Computed values

Q: What does HSE06 give for SrFe2ZrO6 (110) [Pmn21] (8.8 Å film) (remark: not the ground state; doubtful: it includes the strain energy of another functional's geometry)?
A: The surface energy is 1.55 J/m².

Q: What does HSE06 give for Mg5Au4Ge (110) [P4/mmm] (9.2 Å film) (remark: doubtful: it includes the strain energy of another functional's geometry)?
A: The surface energy is 0.85 J/m².

Task: estimate the LDA result for the (001) surface of RhAsP [P21/c] (5.5 Å film) (remark: doubtful: it includes the strain energy of another functional's geometry).
Answer: surface energy 1.46 J/m²

Q: What does PBEsol give for Mg2Pb2SnS5 (11-20) [R-3m] (7.9 Å film)?
A: The surface energy is 0.37 J/m².

Q: What does PBEsol give for SrMg2Ag (001) [Cmcm] (16.9 Å film)?
A: The surface energy is 0.80 J/m².

Q: What does PET-OMat-S (machine-learned potential) give for the (010) surface of Cu2CdSiS3Se [Cm] (11.6 Å film)?
A: The surface energy is 0.45 J/m².

Q: What does r2SCAN give for the (010) surface of Y3RhPd2In2Sn [Amm2] (6.6 Å film)?
A: The surface energy is 1.43 J/m².

Task: estimate the PBEsol result for Sc3NiCu2 (010) [Cmmm] (13.4 Å film).
Answer: surface energy 1.42 J/m²

Task: estimate the optB88-vdW result for Ti4C2O (001) [C2/m] (9.2 Å film) (remark: doubtful: it includes the strain energy of another functional's geometry).
Answer: surface energy 2.44 J/m²

Task: estimate the r2SCAN result for the (100) surface of Ta2VO6 [P42/mnm] (4.8 Å film) (remark: not the ground state).
Answer: surface energy 1.29 J/m²

Q: What does r²SCAN+rVV10 give for MgLa2Co2 (010) [Immm] (8.6 Å film)?
A: The surface energy is 1.12 J/m².

Task: estimate the MACE-MPA-0 (machine-learned potential) result for Ag3Cu7 (110) [P4/mmm] (8.0 Å film).
Answer: surface energy 1.07 J/m²

Task: estimate the r2SCAN result for the (100) surface of Li2RaGeSe4 [I-42m] (3.5 Å film).
Answer: surface energy 0.41 J/m²

Q: What does PET-OMAD-S (machine-learned potential) give for MgZrRh (100) [P4/nmm] (9.7 Å film)?
A: The surface energy is 1.76 J/m².

Task: estimate the r²SCAN+rVV10 result for the (110) surface of WCr8 [I4/mmm] (12.1 Å film) (remark: doubtful: it includes the strain energy of another functional's geometry).
Answer: surface energy 3.92 J/m²

Task: estimate the PET-OMAD-S (machine-learned potential) result for Pt4Ag (001) [C2/m] (17.9 Å film).
Answer: surface energy 2.11 J/m²

Q: What does LDA (VWN) give for RhAg8 (110) [I4/mmm] (12.0 Å film) (remark: doubtful: it includes the strain energy of another functional's geometry)?
A: The surface energy is 1.28 J/m².

Task: estimate the SG4 result for LaRhNiSnSb (100) [P4/nmm] (8.8 Å film) (remark: doubtful: it includes the strain energy of another functional's geometry).
Answer: surface energy 1.24 J/m²

Task: estimate the SevenNet-l3i5 (machine-learned potential) result for TiMoN2 (10-10) [P-3m1] (7.4 Å film).
Answer: surface energy 1.56 J/m²

Task: estimate the PBEsol result for the (10-10) surface of Mg3RhPt2In3 [P-62m] (13.3 Å film).
Answer: surface energy 1.22 J/m²

Task: estimate the PBEsol result for Sc2BiSbO8 (010) [Cmmm] (10.4 Å film).
Answer: surface energy 0.68 J/m²

Q: What does r2SCAN give for the (11-20) surface of Y2PdAs2 [P63mc] (8.5 Å film) (remark: doubtful: it includes the strain energy of another functional's geometry)?
A: The surface energy is 1.29 J/m².

Q: What does PET-OMAD-S (machine-learned potential) give for AgBr3 (11-20) [R-3m] (12.5 Å film)?
A: The surface energy is 0.11 J/m².

Q: What does PBEsol give for CsMgI3 (10-10) [P63/mmc] (21.1 Å film)?
A: The surface energy is 0.07 J/m².

Q: What does BLYP give for the (001) surface of AuCu3Al2 [I41/amd] (5.7 Å film) (remark: doubtful: it includes the strain energy of another functional's geometry)?
A: The surface energy is 1.14 J/m².

Q: What does r2SCAN give for the (001) surface of CsBH4 [F-43m] (14.4 Å film)?
A: The surface energy is 0.10 J/m².

Q: What does LDA give for PdNi5 (10-10) [P-62m] (3.8 Å film) (remark: doubtful: it includes the strain energy of another functional's geometry)?
A: The surface energy is 3.11 J/m².

Task: estimate the vdW-DF3-opt1 result for TlZnCl3 (001) [C2/m] (14.6 Å film) (remark: doubtful: it includes the strain energy of another functional's geometry).
Answer: surface energy 0.13 J/m²

Q: What does r²SCAN+D3(BJ) give for V5Pd (100) [C2/m] (8.9 Å film) (remark: doubtful: it includes the strain energy of another functional's geometry)?
A: The surface energy is 3.69 J/m².

Task: estimate the PBEsol result for InGaWO6 (100) [P-421m] (4.7 Å film).
Answer: surface energy 0.92 J/m²

Q: What does PBEsol give for TiCu2Ga (110) [Fm-3m] (4.2 Å film)?
A: The surface energy is 1.76 J/m².

Q: What does PET-OMAD-S+D3(BJ) (machine-learned potential) give for the (11-20) surface of pilsenite (Bi4Te3) (6.7 Å film)?
A: The surface energy is 0.74 J/m².